Simulation summary

3-atom Ni nanocluster on the (101) face of α-cristobalite SiO2 carrying 2.4 Me3SiO groups/nm² and 2.4 OH groups/nm², lowest-energy 3D or upright configuration
functional: r2SCAN+rVV10
remark: may include a change of the surface itself; an atom lies within the surface
shortest intracluster Ni–Ni distance: 2.19 Å
shortest bond length to surface H: 1.81 Å
total Bader charge of the cluster: 0.25 e
μ_spin(cluster), Hirshfeld: 2.1 μ_B
cluster–support adhesion energy, E_adh (gas-phase cluster fixed in the adsorbed geometry as reference, positive for binding): 2.29 eV

cluster of 6 nickel atoms on the tungsten (110) surface with half a monolayer of oxygen ordered (2×1) in threefold hollow sites, lowest-energy 3D or upright configuration
functional: r2SCAN+rVV10
shortest intracluster Ni–Ni distance: 2.26 Å
shortest bond length to surface O: 1.92 Å
total Bader charge of the cluster: 0.07 e
μ_spin(cluster), Hirshfeld: 3.1 μ_B
cluster–support adhesion energy, E_adh (gas-phase cluster fixed in the adsorbed geometry as reference, positive for binding): 10.78 eV